DFT results

Compound & Space group & Case & Theory & Remark & Result \\
\hline
HfSi2 & C2/c & Pb substituting for Si (next to 6 Hf and 2 Si), 1 in 20 & r2SCAN+rVV10 & - & substitution energy 2.43 eV \\
CuGeO3 & - & neutral Cu vacancy in a sheet, 30-atom cell & DFT-HSE06 & not the ground state; doubtful & calculated widest band gap in the vicinity of the Fermi level 1.913 eV \\